When BiInTe$_{2}$ in R$\bar{3}$m, no. 166 is calculated with r²SCAN+rVV10, the energy of formation is -0.29 eV per atom.
When Ti$_{5}$ON$_{4}$ in R$\bar{3}$m, no. 166 is calculated with r²SCAN, the energy of formation is -2.09 eV per atom.
We ran r²SCAN+rVV10 on MgCd$_{2}$P$_{2}$ in P$\bar{3}$m1, no. 164 and found that its energy of formation is -0.31 eV per atom.
When Cu$_{6}$Zn$_{6}$Al in Fmm2, no. 42 is calculated with r²SCAN, the energy of formation is -0.14 eV per atom.
We ran r²SCAN on CdSnO3 in Pnma and found that its energy of formation is -1.64 eV per atom.
We ran r²SCAN on MoAlSi in P3$_{2}$12, no. 153 and found that its energy of formation is -0.41 eV per atom.
We ran r²SCAN+U on AlV$_{3}$O$_{6}$F$_{2}$ in Pmmn, no. 59 and found that its energy of formation is -2.84 eV per atom.
When magnesium plumbide (Mg$_{2}$Pb) in Fm$\bar{3}$m, no. 225 is calculated with r²SCAN, the energy of formation is -0.17 eV per atom. In experiments on it, the formation enthalpy is -50.1 kJ/mol (CaF2 type (C1), 298 K).
When SrMgZnTeO$_{6}$ in P$\bar{3}$, no. 147 is calculated with r²SCAN, the energy of formation is -2.11 eV per atom.
We ran r²SCAN on Cs5KTi2O7 in P21 and found that its energy of formation is -2.40 eV per atom.
We ran vdW-DF-cx on YSiH in Cmcm, no. 63 and found that its energy of formation is -0.80 eV per atom.
We ran r²SCAN+rVV10 on NaGaSb4 in Pnma and found that its energy of formation is -0.21 eV per atom.
We ran r²SCAN+rVV10 on Ti$_{3}$Ru$_{3}$AsP$_{2}$ in P$\bar{6}$2c, no. 190 and found that its energy of formation is -1.01 eV per atom.
When Ba$_{2}$Ag in R$\bar{3}$m, no. 166 is calculated with r²SCAN+rVV10, the energy of formation is -0.09 eV per atom.
When Cs$_{2}$HgCdF$_{6}$ in Fm$\bar{3}$m, no. 225 is calculated with GGA-PBEsol, the energy of formation is -2.22 eV per atom.
When RaNiO3 in R-3m is calculated with r²SCAN, the energy of formation is -1.79 eV per atom.
When sodium auride (NaAu) in Fm$\bar{3}$m, no. 225 is calculated with HSE06, the energy of formation is -0.07 eV per atom.
We ran GGA-PBEsol on Mg$_{6}$Au$_{3}$Sn in P4/mmm, no. 123 and found that its energy of formation is -0.40 eV per atom.
We ran HSEsol on BaCuBSe$_{3}$ in P2$_{1}$, no. 4 and found that its energy of formation is -0.93 eV per atom.
When BaPbMnTcO$_{6}$ in F$\bar{4}$3m, no. 216 is calculated with SCAN, the energy of formation is -2.03 eV per atom.
When SrGe$_{2}$S$_{2}$ in P$\bar{3}$m1, no. 164 is calculated with r²SCAN+rVV10, the energy of formation is -1.07 eV per atom.
When potassium dithioferrate (KFeS$_{2}$) in Pbca, no. 61 is calculated with r²SCAN, the energy of formation is -1.00 eV per atom.
When LiZrPtIn in F$\bar{4}$3m, no. 216 is calculated with HSE06, the energy of formation is -0.92 eV per atom.
When TiSi$_{15}$C$_{16}$ in P3m1, no. 156 is calculated with HSE06, the energy of formation is -0.24 eV per atom.
When TaIrSi in Pnma, no. 62 (non-spin-polarized) is calculated with HSE06, the energy of formation is -1.00 eV per atom.
We ran r²SCAN+U on Mg$_{31}$NiO$_{32}$ in R$\bar{3}$m, no. 166 and found that its energy of formation is -2.99 eV per atom.
We ran r²SCAN on polonium dioxide (PoO$_{2}$) in Pbca, no. 61 and found that its energy of formation is -1.09 eV per atom. As measured, PoO2 (Fm-3m) has a formation enthalpy of -60 kcal/mol, or -0.867 eV/atom (298 K).
When Ga$_{2}$As$_{2}$H$_{2}$ICl in P3m1, no. 156 is calculated with HSE06+D3, the energy of formation is -0.40 eV per atom.
When Sr$_{3}$Lu$_{4}$O$_{9}$ in R32, no. 155 is calculated with r²SCAN0, the energy of formation is -3.50 eV per atom.
We ran r²SCAN on Sr$_{2}$TiTaO$_{6}$ in Fm$\bar{3}$m, no. 225 and found that its energy of formation is -3.34 eV per atom.
We ran r²SCAN on HgSiSe$_{3}$ in C222$_{1}$, no. 20 and found that its energy of formation is -0.40 eV per atom.
When Ba3BiN in R-3m is calculated with r²SCAN+rVV10, the energy of formation is -1.07 eV per atom.